DFT results

Crystal, Space group, Method, dE_g/dP [meV/GPa], Theoretical band-gap deformation potential dE_g/d ln V [eV], Theoretical slope of the minimum direct gap vs. ln(V/V_0) [eV], Bulk modulus [GPa]
K2Mg(SeO4)2·6H2O, P21/c, r2SCAN, 74.0, -1.88, -2.12, 25.4